Computed values

| formula | space group | system | functional | remark | result | experimental value |
|---|---|---|---|---|---|---|
| NH4GeBr3 | #160 | - | r²SCAN+D4 | - | density 3.08 g/cc; energy relative to the most stable decomposition products 12 meV per atom | - |
| Pt4Ge | #65 | wavelength: 800, thickness: 10 | PBEsol | - | colour coordinate b* 3; C* 5; flat-surface solar absorptance 34 %; daylight transmittance at a film thickness of 10 nm 29 %; width of the photon-energy interval showing hyperbolic behaviour 0.00 eV; polarised reflectance contrast ΔR at 800 nm 2 points | - |
| cubic perovskite cesium tin fluoride | - | - | r²SCAN with independent particles and HSE06's gap, at long wavelengths | - | static birefringence Δn (IPA) 0.000; zero-frequency IPA refractive index n(0) 1.86 | - |
| cesium triiodide | #62 | - | r²SCAN+rVV10 | - | density 4.59 g/cc; E_coh 2.24 eV per atom | density 4.47 g/cm³ |
| K2SnSi2O7 | R-3 | - | r²SCAN+rVV10 | - | formation energy from the elements -2.58 eV per atom | - |
| Ga2YSi2 | #164 | - | r2SCAN | - | magnetization M 0.00 Bohr magnetons per atom | - |
| SnAuKS4 | #2 | - | r²SCAN+rVV10 | - | average volume per atom 30.5 Å^3/atom | - |
| BeMgSi2C3 | #194 | gap: HSE06, wavelength: 589, thickness: 500 | r²SCAN with independent particles and HSE06's gap, at long wavelengths | - | zero-frequency IPA refractive index n(0) 2.62; static birefringence Δn (IPA) 0.337 | - |
| Sn2CdHg2Dy3 | #63 | - | r2SCAN | 4f levels left out | theoretical bandgap 0.00 eV | - |
| TiHfKN3 | #107 | - | r2SCAN | - | lightest principal electron mass 0.25 m0; heaviest principal electron mass 22.86 m0; conduction-band density of states effective mass 0.90 m0; energy separation to the next conduction band at the CBM 2.91 eV; minimum interband spacing to the next-higher band over near-edge electron states 2.62 eV; minimum eigenvalue of the hole effective-mass tensor 0.52 m0 | - |
| HfMgTl2S4 | #15 | - | r²SCAN+rVV10 | - | density 6.74 g/cc; energy relative to the most stable decomposition products 13 meV per atom; E_coh 4.48 eV per atom | - |
| Pb5Li7 | #123 | - | r2SCAN | - | rms Fermi velocity 11.28 10⁵ m/s; plasma frequency anisotropy ω_p,mid/ω_p,min 2.3 | - |
| CuZr2P2 | #194 | wavelength: 633, thickness: 10 | PBEsol | - | minimum ħω_p over polarizations 4.46 eV; middle principal plasma frequency normalised by the highest 0.87; R at 633 nm 50 %; plasmonic FOM (−Re ε/Im ε) at 633 nm 0.00; lightness index L* 76; a* value 0.00 | - |
| Bi2BaLi2 | #139 | wavelength: 633, thickness: 10 | r²SCAN, from the optical spectrum | - | plasma frequency of the Drude term 4.36 eV | - |
| sodium cuprate(III) | #12 | - | r2SCAN | - | density 4.32 g/cc; E_coh 3.82 eV per atom | - |
| HfNi2Sb | #194 | - | r2SCAN | - | intrinsic resistivity at 300 K 47.8 micro-ohm cm | - |